Computed values

Task: estimate the LDA (VWN) result for a (001) film of Tm (about 8 Å thick, with La for the outermost Tm) (remark: doubtful).
Answer: net magnetization 0.5 Bohr magnetons per atom